When TiMoVC2 (R3m) is calculated with DFT-PBE, the density of states within about 0.2 eV of the Fermi level is 0.417 states/eV per atom.

When Al$_3$Cu (I4/mmm, tetragonal) is calculated with DFT (LDA), the density of states within about 0.2 eV of the Fermi level is 0.336 states/eV per atom and the mean Fermi velocity is 12.79 10⁵ m/s.

When rhombohedral Sb is calculated with DFT-r2SCAN (remark: doubtful), the density of states within about 0.2 eV of the Fermi level is 0.080 states/eV per atom.

When A15 IrTi$_3$ (Pm$\bar{3}$n, cubic) is calculated with WC, the density of states within about 0.2 eV of the Fermi level is 1.353 states/eV per atom.

When B2 PdCu (Pm-3m) is calculated with DFT (LDA) (remark: doubtful), the density of states within about 0.2 eV of the Fermi level is 0.684 states/eV per atom.

When AuCu3-type In$_3$Y (Pm$\bar{3}$m, cubic) (in the YSn$_3$ lattice) is calculated with DFT-r2SCAN (remark: doubtful), the density of states within about 0.2 eV of the Fermi level is 0.439 states/eV per atom.

We ran DFT-r2SCAN on NbRuN (P4/nmm) and found that its density of states within about 0.2 eV of the Fermi level is 0.609 states/eV per atom, its Drude plasma energy (mean over directions) is 5.180 eV, its Drude plasma energy (in the basal plane) is 6.189 eV, its Drude plasma energy (along c) is 1.971 eV, its resistivity times mean free path, ρλ (mean over directions) is 9.896 10⁻¹⁶ Ω m² and its resistivity times mean free path, ρλ (in the basal plane) is 7.136 10⁻¹⁶ Ω m².

When AlBNNi (P4/nmm, tetragonal) is calculated with DFT-PBE, the density of states within about 0.2 eV of the Fermi level is 0.188 states/eV per atom.

We ran DFT (LDA) on gamma-AlTi (P4/mmm, tetragonal) (-0.8% strain applied along the [110] axis) and found that its density of states within about 0.2 eV of the Fermi level is 0.912 states/eV per atom, its mean Fermi velocity is 3.678 10⁵ m/s, its Drude plasma energy (mean over directions) is 5.020 eV, its resistivity times mean free path, ρλ (mean over directions) is 8.367 10⁻¹⁶ Ω m², its energy relative to the unstrained cell is 0.279 meV/atom and its uniaxial stress, positive in tension is -0.753 GPa.

When HgLi (Pm$\bar{3}$m, cubic) (in the LiPb lattice) is calculated with DFT (LDA), the density of states within about 0.2 eV of the Fermi level is 0.363 states/eV per atom and the mean Fermi velocity is 10.61 10⁵ m/s.

When CuMo (P4/mmm, tetragonal) is calculated with DFT-r2SCAN, the density of states within about 0.2 eV of the Fermi level is 0.672 states/eV per atom and the mean Fermi velocity is 5.949 10⁵ m/s.

We ran DFT-PBE on B2 RuTi (Pm$\bar{3}$m, cubic) (+1% equibiaxial strain in (001), other strain components zero) and found that its density of states within about 0.2 eV of the Fermi level is 0.269 states/eV per atom, its mean Fermi velocity is 6.252 10⁵ m/s, its energy relative to the unstrained cell is 4.665 meV/atom and its mean in-plane stress, positive in tension is 5.022 GPa.

We ran DFT (LDA) on rocksalt CZr (Fm$\bar{3}$m, cubic) and found that its density of states within about 0.2 eV of the Fermi level is 0.150 states/eV per atom.

When hcp Ag (P63/mmc) is calculated with DFT-PBEsol, the density of states within about 0.2 eV of the Fermi level is 0.279 states/eV per atom, the mean Fermi velocity is 12.89 10⁵ m/s, the Drude plasma energy (mean over directions) is 9.095 eV, the Drude plasma energy (in the basal plane) is 9.109 eV, the Drude plasma energy (along c) is 9.067 eV and the resistivity times mean free path, ρλ (mean over directions) is 8.204 10⁻¹⁶ Ω m². As measured, Ag (Fm-3m) has a plasma energy of 9.2 eV (optical constants), a plasma energy of 9.2 eV (Drude fit with constant interband permittivity) and a plasma energy of 9.2 eV (Drude plasma energy).

When B11 AgTi (P4/nmm, tetragonal) (+3% equibiaxial strain in (001), other strain components zero) is calculated with revPBE, the density of states within about 0.2 eV of the Fermi level is 0.474 states/eV per atom and the mean in-plane stress, positive in tension is 5.633 GPa.

We ran PBE+SOC on D022 NbAl3 (I4/mmm) and found that its density of states within about 0.2 eV of the Fermi level is 0.131 states/eV per atom.

We ran DFT-PBE on rocksalt NTi and found that its density of states within about 0.2 eV of the Fermi level is 0.408 states/eV per atom, its mean Fermi velocity is 7.231 10⁵ m/s, its Drude plasma energy (mean over directions) is 7.875 eV and its resistivity times mean free path, ρλ (mean over directions) is 5.960 10⁻¹⁶ Ω m². Measurements on it find a plasma energy of 7 eV.

We ran DFT-r2SCAN on nickeline (NiAs) (P63/mmc) and found that its density of states within about 0.2 eV of the Fermi level is 0.486 states/eV per atom, its Drude plasma energy (mean over directions) is 6.619 eV, its Drude plasma energy (in the basal plane) is 6.500 eV, its Drude plasma energy (along c) is 6.849 eV, its resistivity times mean free path, ρλ (mean over directions) is 8.685 10⁻¹⁶ Ω m² and its resistivity times mean free path, ρλ (in the basal plane) is 9.128 10⁻¹⁶ Ω m².

When Al$_2$CuNi (P4/mmm, tetragonal) (in the PtCuAl$_2$ lattice) is calculated with DFT-PBE, the density of states within about 0.2 eV of the Fermi level is 0.257 states/eV per atom, the mean Fermi velocity is 9.097 10⁵ m/s and the largest spin moment on one atom is 0.000 μB.

We ran RPBE on δ-AuSn (P6$_3$/mmc, hexagonal) and found that its density of states within about 0.2 eV of the Fermi level is 0.315 states/eV per atom and its mean Fermi velocity is 11.54 10⁵ m/s.

We ran DFT-PBE on MoN$_2$Ti (P$\bar{6}$m2, hexagonal) and found that its density of states within about 0.2 eV of the Fermi level is 0.340 states/eV per atom and its mean Fermi velocity is 2.030 10⁵ m/s.

When BPd (Pnma, orthorhombic) (in the CoB lattice) is calculated with DFT-PBEsol, the density of states within about 0.2 eV of the Fermi level is 0.221 states/eV per atom.

When cubic H$_2$La is calculated with DFT-PBE, the density of states within about 0.2 eV of the Fermi level is 0.295 states/eV per atom, the mean Fermi velocity is 5.448 10⁵ m/s, the shear modulus (Hill average) is 33.88 GPa, the Young's modulus (Hill average) is 87.20 GPa, the elastic constant C11 is 94.60 GPa and the elastic constant C12 is 54.96 GPa.

We ran optB88-vdW on NiAs-type PtSn (P6$_3$/mmc, hexagonal) and found that its density of states within about 0.2 eV of the Fermi level is 0.402 states/eV per atom and its mean Fermi velocity is 9.010 10⁵ m/s.

We ran DFT-PBEsol on Au$_2$CuIn (P3m1, trigonal) (in the Au$_2$AgIn lattice) (remark: doubtful) and found that its density of states within about 0.2 eV of the Fermi level is 0.273 states/eV per atom.

When Au$_2$Si$_2$Sr (I4/mmm, tetragonal) is calculated with DFT-PBEsol, the density of states within about 0.2 eV of the Fermi level is 0.307 states/eV per atom, the shear modulus (Hill average) is 45.42 GPa, the Young's modulus (Hill average) is 118.2 GPa, the elastic constant C11 is 163.7 GPa, the elastic constant C12 is 39.63 GPa and the elastic constant C13 is 81.64 GPa.

We ran AM05 on CNbTa (P3m1, trigonal) and found that its density of states within about 0.2 eV of the Fermi level is 0.300 states/eV per atom and its mean Fermi velocity is 3.456 10⁵ m/s.

We ran DFT (LDA) on Ba (Im$\bar{3}$m, cubic) and found that its density of states within about 0.2 eV of the Fermi level is 0.988 states/eV per atom, its mean Fermi velocity is 4.487 10⁵ m/s, its Drude plasma energy (mean over directions) is 3.571 eV and its resistivity times mean free path, ρλ (mean over directions) is 19.99 10⁻¹⁶ Ω m².

We ran DFT-PBEsol on phi-AgIn$_2$ (at 1 GPa) and found that its density of states within about 0.2 eV of the Fermi level is 0.385 states/eV per atom, its Drude plasma energy (mean over directions) is 8.226 eV, its Drude plasma energy (in the basal plane) is 8.377 eV, its Drude plasma energy (along c) is 7.915 eV, its resistivity times mean free path, ρλ (mean over directions) is 9.314 10⁻¹⁶ Ω m² and its resistivity times mean free path, ρλ (in the basal plane) is 9.100 10⁻¹⁶ Ω m².

We ran rev-vdW-DF2 on In$_2$LiRh (Fm$\bar{3}$m, cubic) and found that its density of states within about 0.2 eV of the Fermi level is 0.396 states/eV per atom, its mean Fermi velocity is 8.510 10⁵ m/s, its shear modulus (Hill average) is 34.42 GPa, its Young's modulus (Hill average) is 91.71 GPa, its elastic constant C11 is 110.8 GPa and its elastic constant C12 is 81.40 GPa.

We ran PW91 on AlCNb$_2$ MAX phase and found that its density of states within about 0.2 eV of the Fermi level is 0.399 states/eV per atom.

When ScPt (Pm-3m) (on the lattice of ScRu) is calculated with PBE+rVV10L, the density of states within about 0.2 eV of the Fermi level is 0.599 states/eV per atom, the mean Fermi velocity is 7.419 10⁵ m/s, the Drude plasma energy (mean over directions) is 7.619 eV and the resistivity times mean free path, ρλ (mean over directions) is 6.728 10⁻¹⁶ Ω m².